rev-vdW-DF2 predicts that the band of the bend of OH bonded to two Hf (mixed with the rock of CH3 bonded to Si; the lower in wavenumber of 2 such; 2 modes per cell) at the reacting site after the step O-H* + SiMe3(NMe2) → O-SiMe3* + HNMe2 on amorphous HfO2 slab bearing 6.7 OH per square nanometer of surface (A_cell = 1.2 nm²) (remark: such values missed their lab check in r2SCAN+rVV10; one small patch, and a learned potential made the glass; the product may have lower forms) has a harmonic wavenumber (intensity-weighted mean) of 770 cm-1. DFT-PBEsol gives the band of the antisymmetric C-H stretch of CH3 bonded to N (the higher in wavenumber of 2 such; 2 modes per cell) at the reacting site after the step O-Mo(NMe2)3* → O-MoH(NMe2)2* + MeN=CH2 (earlier: Mo(NMe2)4 binds at O-H and loses NMe2 as HNMe2) on low-cristobalite SiO2(101) (single-silanol coverage: 4.9 nm⁻²) (A_cell = 1.6 nm²) (remark: such values missed their lab check in r2SCAN+rVV10; the product may have lower forms) a harmonic wavenumber (intensity-weighted mean) of 3056 cm-1.